At the DFT-PBEsol level, (Zn, Ti)-codoped w-GaN with Zn on 16.7% and Ti on 16.7% of cation sites (film orientation (0001), -2% biaxial strain, Ga₃₂Zn₈Ti₈N₄₈ simulation cell, one quasi-random structure) (remark: not checked against measurements) shows a clamped static relative permittivity perpendicular to the c axis of 11.69 and a κ33 (static, fixed strain) of 13.41.